Simulation summary

HSE06 on r²SCAN geometries run on amorphous InGaZnO4 (cooled at 270 K/ps), O atom (bonded to 1 In, 2 Ga and 1 Zn; 3.36 Å from the defect) at interstitial H (charge +1; as a hydroxyl; nearest metals Ga at 2.4 Å, Zn at 2.5 Å, Zn at 2.6 Å, In at 2.9 Å and Zn at 2.9 Å) (remark: such values missed their lab check; a learned potential made the glass; includes a lasting rearrangement of the glass) finished: quadrupole coupling C_Q of ¹⁷O = 1.50 MHz